compound	space group	theory	result
sodium calcium uranium bromide (NaCaUBr6)	No. 163	HSE06 hybrid DFT	size of the largest magnetic moment inside any uranium atomic sphere 2.79 μB
CoPd6Cu	C2/m	HSE06 hybrid DFT	theoretical Eg 0.00 eV